We ran r2SCAN+rVV10 with HSE06 band edges on Fd-3m Si (100) grown on P-43m Cu$_3$TaS$_4$ (100) and found that its VBO (Si − Cu$_3$TaS$_4$) is 1.23 eV and its CBO (Si − Cu$_3$TaS$_4$) is -0.51 eV. When Cu3Au(111) on TiO2-ended SrTiO3(001) (cubic perovskite structure) is calculated with r2SCAN+rVV10, the equilibrium interfacial distance d$_0$ is 2.13 Å.